Calculated properties

| Compound | Symmetry | Case | Theory | Remark | Result |
|---|---|---|---|---|---|
| hexagonal K$_4$Na$_2$PBi | P$\bar{6}$m2, hexagonal | in the unit cell of K$_4$Na$_2$AsBi | PET-MAD-S 1.6 (machine-learned potential) | - | stiffness matrix element C44 8.90 GPa; ν$_{VRH}$ 0.229; longitudinal wave velocity of the polycrystalline aggregate 3.128 km/s; isotropic aggregate V$_S$ 1.855 km/s; elastic Debye temperature θ$_D$ 185.4 K |
| orthorhombic Ni$_3$Tl$_2$Se$_4$ | Fmmm, orthorhombic | +3.6% shear, axes [010] and [100] | HSE | - | computed band gap 0.95 eV |
| K6Fe2O5 | Cm | -0.8% uniaxial strain along [001] | r²SCAN | - | max. atomic spin moment m$_s$ 3.447 μB; E$_{strain}$ 0.201 meV atom⁻¹; uniaxial stress σ (positive in tension) -0.272 GPa |
| rhombohedral Cr$_4$V$_3$ | R$\bar{3}$, rhombohedral | +1% strain applied along the [0001] axis | GGA-PBEsol | - | computed band gap 0.00 eV |
| orthorhombic C$_2$N$_2$O | Cmce, orthorhombic | - | optPBE-vdW | - | photon energy at which the absorption coefficient reaches 10 μm⁻¹ 6.243 eV; R(589 nm) 5.927 %; RI at 589 nm 1.644; Im(ñ) at 589 nm 0.000; RI at 193 nm 2.409; Im(ñ) at 193 nm 0.227 |
| hexagonal Ru$_3$V | P6$_3$/mmc, hexagonal | - | r²SCAN | - | unit-cell parameter a 5.419 Å; c-axis length 4.223 Å; ρ 10.95 g cm⁻³; nearest-neighbor distance averaged over all atoms 2.612 Å; shortest Ru–X distance (X in the first shell) 2.612 Å; longest Ru–X distance (X = first-shell neighbor) 2.756 Å |
| tetragonal Ga$_4$Mn$_3$PdY$_2$ | P$\bar{4}$m2, tetragonal | - | r²SCAN | - | stiffness matrix element C13 82.59 GPa; stiffness matrix element C33 108.9 GPa; stiffness matrix element C44 40.21 GPa; max. atomic spin moment m$_s$ 4.038 μB; ν$_{VRH}$ 0.357; longitudinal wave velocity of the polycrystalline aggregate 4.349 km/s |
| trigonal Ta$_2$Li$_2$SeS$_3$ | P3m1, trigonal | - | r²SCAN | - | E$_{form}$ -1.38 eV per atom |
| Ta5Cr4Ni | P4/mmm | - | GGA-PBEsol | - | mean atomic volume 14.3 Å³/atom |
| tetragonal CuSrF$_4$ | I4/mcm, tetragonal | - | LDA | doubtful: it includes the strain energy of another functional's geometry | E$_{form}$ -3.01 eV per atom |
| monoclinic KGeVCl$_6$ | C2, monoclinic | moments alternating up-down-up-down | LDA+U | - | net magnetic moment μ 0.00 μB per atom |
| NaHS | P4/nmm | - | HSE06+D3 | - | computed lowest direct band-gap energy E$_{dir}$ 4.329 eV; median ħω of optical transitions 8.824 eV |